Computed values

Formula, Space group, Case, Method, Remark, Result
PbBi2RuO6, Pmm2, -, SevenNet-0 (machine-learned potential), doubtful: it relaxed to a cell whose proportions differ from the given one's by over 8%, lowest optical-branch frequency at the BZ center (negative for an imaginary mode) -209.0 cm⁻¹
wurtzite AlSb, -, "+1.5% shear, axes [11̄00] and [0001]", PBEsol, -, lowest optical-branch frequency at the BZ center (negative for an imaginary mode) 43.96 cm⁻¹
HgZnSeTe, R3m, -1% uniaxial strain along [11-20], Stillinger-Weber (force field), -, lowest optical-branch frequency at the BZ center (negative for an imaginary mode) 56.35 cm⁻¹
TaCo₂Al, "P4/mmm, no. 123", -, PBE, -, lowest optical-branch frequency at the BZ center (negative for an imaginary mode) 138.8 cm⁻¹
LiInO₂, "P4/nmm, no. 129", -0.75% isotropic strain within the (001) plane, PBE+D3(BJ), -, lowest optical-branch frequency at the BZ center (negative for an imaginary mode) 60.36 cm⁻¹
GeSi₃, "P4̄m2, no. 115", +1.5% isotropic strain within the (100) plane, MACE-MPA-0 (machine-learned potential), -, lowest optical-branch frequency at the BZ center (negative for an imaginary mode) 137.4 cm⁻¹
ZrSSe, "C2/m, no. 12", -, PBE+D3(BJ), -, lowest optical-branch frequency at the BZ center (negative for an imaginary mode) 65.58 cm⁻¹
ScInGaN₃, "P3m1, no. 156", -, PBEsol, -, lowest optical-branch frequency at the BZ center (negative for an imaginary mode) 110.2 cm⁻¹; ⟨ε∞⟩ 9.469; n∞ (orientational average) 3.077